Calculated properties

| Compound | Symmetry | Method | Remark | Result |
|---|---|---|---|---|
| orthorhombic Ag5VS4F2 | Amm2 | r2SCAN + SOC | The undoped crystal's own electrons and holes change the coefficient by 10 μV/K or more up to 10¹⁹ per cm³ at 600 K and up to 10²⁰ at 900 K, and the second set's often at heavier doping and lower temperature too. Those values hang on the gap, and on giving electrons and holes the same relaxation time. r2SCAN usually makes a gap too narrow. HSE06 gives these bands a gap of 1.10 eV | σ/τ (undoped, 300 K) 0.00073 ×10¹⁸ per Ω m s; σ/τ (undoped, 600 K) 0.13 ×10¹⁸ per Ω m s; σ/τ (undoped, 900 K) 0.90 ×10¹⁸ per Ω m s |
| orthorhombic YSn2 | Cmcm | PBEsol + SOC | - | plasma frequency ωp 4.9 eV; square root of the mean-square Fermi velocity 0.72 ×10⁶ m/s; density of states at the Fermi level for both spins 0.45 per eV per atom; λep 0.41; transport electron-phonon coupling constant 0.43; phonon energy at which the cumulative transport electron-phonon coupling reaches half its total 13 meV |